Computed values

formula & symmetry & case & theory & remark & theoretical Eg [eV] \\
\hline
C₁₅Bi₂O₁₅W₃ & P-1 & under 0.5 GPa & r²SCAN+rVV10+SOC & doubtful: the cell isn't fully relaxed & 1.8 \\